Simulation summary

A two-dimensional (2D) nanosheet of monoclinic MnTa2S6 [#12] (2 layers) was studied in HSEsol, where its highest spin moment of any atom equals 2.176 μB.
Within LDA+U, cubic Cs2VF6 [#225] is found to have a highest spin moment of any atom of 1.031 μB.
huntite-type TmAl3B4O12 was studied in DFT (PBEsol), where its highest spin moment of any atom equals 1.825 μB.
Within SCAN+rVV10, alpha-gadolinium sesquisulfide is found to have a highest spin moment of any atom of 6.853 μB.